Simulation summary

As1 P1 Ta2 (Imm2), +1.5% axial strain in the [010] direction / r2SCAN / E(ε) − E(0): 2.577 meV per atom / uniaxial stress σ (positive in tension): 3.375 GPa
ZrSnSSe3, sheet, +3.6% uniaxial strain along a shortest lattice vector, other dimensions held / PBE / E(ε) − E(0): 8.773 meV per atom / uniaxial membrane stress (negative in compression): 1.660 N/m
Co1 Fe1 Mn2 (P4/mmm), +2% axial strain in the [001] direction / LDA (remark: doubtful: it includes the strain energy of another functional's geometry) / E(ε) − E(0): 4.436 meV per atom
C1 In2 K1 Sb1 (P4mm), biaxial ε∥ = +3%, (001) plane / MACE-MPA-0 (machine-learned potential) / E(ε) − E(0): 8.452 meV per atom / mean biaxial stress (tension positive): 1.546 GPa
O9 Pb3 Ru2 Sn1 (P4/mmm), +1.5% (110) biaxial strain, out-of-plane dimension fixed / SevenNet-0 (machine-learned potential) / E(ε) − E(0): 6.372 meV per atom / mean biaxial stress (tension positive): 4.969 GPa
Ir1 Si2 Ta1 (Pmn2₁), biaxial ε∥ = -3%, (001) plane / PET-OMat-S (machine-learned potential) / E(ε) − E(0): 28.71 meV per atom / mean biaxial stress (tension positive): -10.66 GPa
Si (C2/m), +3.6% axial strain in the [100] direction / r2SCAN / E(ε) − E(0): 10.71 meV per atom / uniaxial stress σ (positive in tension): 4.604 GPa
As1 Na3 Se3 (P2₁3), biaxial ε∥ = +2.4%, (001) plane / PET-MAD-S 1.6 (machine-learned potential) / E(ε) − E(0): 2.872 meV per atom / mean biaxial stress (tension positive): 0.718 GPa
Te (Pm3̄m), +4.5% [110]/[001] shear strain / PET-OMat-S (machine-learned potential) / E(ε) − E(0): 2.157 meV per atom / shear stress component: 0.518 GPa
Zr3Cu (Pm-3m), -1.5% uniaxial strain along [111], other dimensions held / MEAM (force field) / E(ε) − E(0): 2.562 meV per atom / uniaxial stress σ (positive in tension): -2.750 GPa
Pb2 S3 Sn1 (Immm), biaxial ε∥ = +1.5%, (001) plane / PBEsol / E(ε) − E(0): 3.669 meV per atom / mean biaxial stress (tension positive): 1.539 GPa
Cs4 S4 Sn1 (P4̄3m), -0.75% axial strain in the [110] direction / PET-MAD-S 1.6 (machine-learned potential) / E(ε) − E(0): 0.189 meV per atom / uniaxial stress σ (positive in tension): -0.189 GPa
Ge1 O6 Sn1 Zn2 (R3), +1.5% (0001) biaxial strain, out-of-plane dimension fixed / PBE / E(ε) − E(0): 6.768 meV per atom / mean biaxial stress (tension positive): 6.457 GPa
cubic CsPbBr₃, -1.6% axial strain in the [111] direction / MACE-MPA-0 (machine-learned potential) / E(ε) − E(0): 0.430 meV per atom / uniaxial stress σ (positive in tension): -0.198 GPa
Lu1 O3 Y1 (P3m1), +0.8% axial strain in the [0001] direction / r2SCAN / E(ε) − E(0): 0.317 meV per atom / uniaxial stress σ (positive in tension): 1.118 GPa
Ge1 Si4 Sn3 (P2), biaxial ε∥ = -1%, (001) plane / GFN1-xTB (tight binding) / E(ε) − E(0): 1.208 meV per atom / mean biaxial stress (tension positive): -0.840 GPa
Fe4 La1 P12 (Im3̄), +1% (001) biaxial strain, out-of-plane dimension fixed / MACE-MPA-0 (machine-learned potential) / E(ε) − E(0): 3.712 meV per atom / mean biaxial stress (tension positive): 4.110 GPa
In2GaAs3 (P63mc), +1% biaxial strain in the (0001) plane, other dimensions held / LDA / E(ε) − E(0): 2.360 meV per atom / mean biaxial stress (tension positive): 1.427 GPa
O5 Ta2 (Pmm2), under uniaxial strain of -1.5% in the [100] direction, other dimensions fixed / MACE-MPA-0 (machine-learned potential) (remark: doubtful) / E(ε) − E(0): 5.626 meV per atom / uniaxial stress σ (positive in tension): -8.698 GPa
In2 N5 Sc2 Y1 (R3m), +2.4% (0001) biaxial strain, out-of-plane dimension fixed / PET-OMat-S (machine-learned potential) / E(ε) − E(0): 18.51 meV per atom / mean biaxial stress (tension positive): 9.257 GPa
Ga1 In1 O4 Zn1 (R3m), -1.5% axial strain in the [0001] direction / MACE-MPA-0 (machine-learned potential) / E(ε) − E(0): 1.410 meV per atom / uniaxial stress σ (positive in tension): -2.427 GPa
Cr1 In1 O3 (R3c), +2% (112̄0) biaxial strain, out-of-plane dimension fixed / PET-OMat-S (machine-learned potential) / E(ε) − E(0): 10.31 meV per atom / mean biaxial stress (tension positive): 6.797 GPa
Se8 Sn1 Ti3, sheet, biaxial in-plane strain ε = +1% / CHGNet 0.3.0 (machine-learned potential) / E(ε) − E(0): 1.011 meV per atom / mean in-plane 2D stress (positive = tensile): 0.386 N/m
C3 Si1 (P4̄m2), biaxial ε∥ = +1.5%, (001) plane / PET-MAD-S 1.6+D3(BJ) (machine-learned potential) / E(ε) − E(0): 6.608 meV per atom / mean biaxial stress (tension positive): 8.783 GPa